First-principles data

| crystal | space group | method | result | lab value |
|---|---|---|---|---|
| CsBHBr3 | P21/c | HSE06+D3 | ΔEf -0.99 eV per atom | - |
| Co3Mn7O16 | Pm, No. 6 | r²SCAN+U | volume per atom 10.3 Å³/atom | - |
| zircon GeO4Th | - | DFT-r2SCAN | computed direct gap Eg^dir 4.80 eV | - |
| Ba2O6UV | Fm-3m, No. 225 | r²SCAN+U | crystal density 7.47 g cm⁻³; energy above the lowest-energy combination of other phases -38 meV/atom | - |
| Ga2H3Mg3Ni5 | Pmmm, No. 47 | DFT-r2SCAN | net magnetization 0.00 μB/atom | - |
| defect stannite HgIn2Te4 | - | HSEsol | computed direct gap Eg^dir 1.17 eV; crystal density 6.52 g cm⁻³ | band gap = 0.9 eV (defect stannite, single crystal, 300 K, direct, E perpendicular to c, electroreflectance); HgIn2Te4 (defect chalcopyrite, I-4): density = 6.34 g/cm³ (298 K) |
| F5V2 | C2/c, No. 15 | r²SCAN+U | crystal density 3.86 g cm⁻³; energy above the lowest-energy combination of other phases 26 meV/atom; N(EF) 0.44 per eV per atom | - |
| BaFe2S3 | Amm2, No. 38 | DFT-HSE06 | computed direct gap Eg^dir 2.11 eV | - |
| CrNaTe2 | P-3m1, No. 164 | r²SCAN+rVV10 | crystal density 5.30 g cm⁻³; energy above the lowest-energy combination of other phases -52 meV/atom; cohesive energy Ec 3.23 eV per atom | - |
| wolframite-type O4ScTa | - | DFT-HSE06 | volume per atom 11.6 Å³/atom | - |
| monoclinic CoGe | - | DFT-r2SCAN | ΔEf -0.05 eV per atom | - |
| AgCd2CsP2 | C2/m, No. 12 | r²SCAN+rVV10 | computed Eg 0.39 eV | - |
| AgCs2Se4Ta | C2, No. 5 | DFT-r2SCAN | r2SCAN electronic dielectric constant 4.08 | - |
| CoCs2F4 | I4/mmm, No. 139 | DFT-r2SCAN | maximum local magnetic moment 2.51 μB; magnetisation μ0M 0.00 T; energy of the lowest non-ferromagnetic order relative to the ferromagnetic state -89 meV per magnetic atom | - |
| BrLuO2Pb | Cmcm, No. 63 | r²SCAN+rVV10 | ΔEf -2.38 eV per atom | - |
| CN3Ti4 | Pm-3m, No. 221 | DFT-r2SCAN | crystal density 5.30 g cm⁻³; cohesive energy Ec 6.82 eV per atom; N(EF) 0.36 per eV per atom | - |